{"formula": "bixbyite indium oxide", "sg": "Ia3̄", "case": "H–O defect pair (Hᵢ–Oᵢ), total magnetization (μB): 1 for q = +2, 0 for q = +1, metastable minimum for q = +1", "xc": "HSE06 hybrid DFT", "remark": "the pair isn't bound at some charges; such barriers missed their lab check, and real ones can be far lower", "height of the crossing point above the initial-state minimum in the configuration coordinate diagram, electron capture at q = +2 [eV]": 0.02}
{"formula": "the reaction Zr(CH3O)(CH3)* → Zr(CH3)* + CH3O* on Si-terminated ZrSi2(021) (axes c < a < b)", "xc": "harmonic transition-state theory on r2SCAN+rVV10//rev-vdW-DF2", "remark": "the same calculation in rev-vdW-DF2 missed its lab check on barriers; the barrier may be too low, as DFT didn't follow the whole path", "log10 of the forward rate coefficient in s⁻¹ at 200 °C": 2.8, "log10 of the forward rate coefficient in s⁻¹ at 300 °C": 4.6, "log10 of the forward rate coefficient in s⁻¹ at 400 °C": 5.9, "common logarithm of the rate constant of the back reaction in s⁻¹ per site, at 300 °C and unit coverages": 4.6}